Simulation summary

ZnPb3SeTe3 [Amm2, No. 38] was studied in PET-OMAD-S (machine-learned potential) (remark: without LO-TO splitting), where its highest zone-center phonon equals 157 cm⁻¹.

Within DFT-HSE06, CdHg3Se2Te2 [R3m, No. 160] is found to have a formation energy of -0.38 eV per atom.

GeNb3C3Sn [R3m, No. 160] was studied in DFT-HSE06, where its formation energy equals 0.39 eV per atom.

Within DFT-HSE06, AlAgS2 [P3m1, No. 156] (under biaxial strain of -3% in the (0001) plane) is found to have a computed band gap of 2.59 eV. When unstrained AlAgS2 (chalcopyrite, I-42d) is measured, the band gap is 3.13 eV.

Within DFT (LDA), CuLuSe2 [R-3m, No. 166] is found to have a lowest optical phonon at the zone centre (negative if imaginary) of 56.92 cm⁻¹.

Au3Na2KAs2 [R-3m, No. 166] was studied in DFT (LDA), where its formation energy equals -0.39 eV per atom.

Al2InScN4 [R3m, No. 160] (+1.5% biaxial strain in (0001), no Poisson relaxation) was studied in DFT-HSE06, where its computed band gap equals 2.76 eV.

Within PBEsol+DMFT, AgMnSc2C [P4/mmm, No. 123] is found to have a largest lasting moment of a d shell in the paramagnet of 2.506 μB and a largest instantaneous moment of a d shell of 2.945 μB.

Within DFT (LDA), As2Se3 [R-3m, No. 166] (under biaxial strain of +1.2% in the (0001) plane) is found to have an energy relative to the unstrained cell of 2.246 meV/atom and a mean in-plane stress, positive in tension of 1.422 GPa.

Zr2Se [P63/mmc, No. 194] was studied in DFT-r2SCAN, where its lattice constant a equals 3.510 Å, its lattice constant c equals 12.34 Å, its density equals 6.597 g/cm³, its mean distance to the nearest neighbour equals 2.775 Å, its shortest distance from Zr to its first shell of neighbours equals 2.775 Å and its longest distance from Zr to its first shell of neighbours equals 2.775 Å.

Sc4SiSe3 [I4/mmm, No. 139] (+2% [100] uniaxial strain) was studied in DFT-r2SCAN, where its volume equals 20.7 Å³ per atom.

Within DFT-HSE06, InGa2AlSb4 [P-42m] is found to have a lattice constant a of 6.244 Å, a lattice constant c of 6.257 Å, a density of 5.229 g/cm³, a mean distance to the nearest neighbour of 2.691 Å, a shortest distance from Ga to its first shell of neighbours of 2.676 Å and a longest distance from Ga to its first shell of neighbours of 2.676 Å.